DFT results

Crystal & Symmetry & Functional & Theoretical energy gap [eV] \\
\hline
tetragonal AgCu & P4/mmm, tetragonal & mBEEF & 0.00 \\